First-principles data

compound, space group, case, theory, remark, result
Ba2CdN2, I4/mmm, "+1% [110] uniaxial strain, lateral dimensions fixed", PBEsol, doubtful, effective mass of electrons 0.82 m_e
Nb8CuNi3Ag12, R-3m, -, PET-OMat-S (machine-learned potential), without LO-TO splitting, highest phonon wavenumber at q = 0 (without LO–TO splitting) 311 1/cm
Li2MgI4, Imma, -, HSE06, -, relative energy E_rel (reference: Cmmm ordering) 57.12 meV/atom
D8m pentatungsten trisilicide, -, (110) plane strained biaxially by +1.6%, r2SCAN, -, electronic DOS in a window of about ±0.4 eV centered on the Fermi energy 0.563 states/eV per atom; strain energy per atom 11.78 meV/atom; average in-plane stress (σ_xx + σ_yy)/2 (tensile > 0) 7.797 GPa